Computed values

| Crystal | Space group | System | Method | Remark | Result |
|---|---|---|---|---|---|
| Mn₂CoGa | P4mm, No. 99 | - | HSE06 | doubtful: it relaxed to a cell whose proportions differ from the given one's by over 8% | volume per atom 15.2 A^3/atom |
| WRu₃Al₂ | P4/mmm, No. 123 | - | PET-OMat-S (machine-learned potential) | - | volume per atom 14.1 A^3/atom |
| Sn₄Si₃C | P3m1, No. 156 | - | PET-OMAD-S (machine-learned potential) | without LO-TO splitting | highest-frequency Γ mode without LO–TO splitting 531 cm-1 |
| RbCdBiF6 | P312 | on the lattice of RbHgBiF6 | HSE06 | - | calculated energy band gap 5.86 eV |
| Y₂NiZn | P4/mmm, No. 123 | - | HSE06 | doubtful | Fermi velocity averaged over the Fermi surface 5.847 10⁵ m/s |
| Cu₂TlAlS₄ | I4̄2m, No. 121 | - | PBEsol | - | volume per atom 19.8 A^3/atom |
| YPd | Cmcm, No. 63 | - | PBEsol | - | volume per atom 21.6 A^3/atom |
| YGeS | P4/nmm, No. 129 | - | LDA (VWN) | - | calculated energy band gap 0.00 eV |